(11-20)-oriented rhombohedral Cd3Zn2Se2Te3 surface (space group R3m), d_slab = 4.4 Å by HISS → calculated energy gap 3.14 eV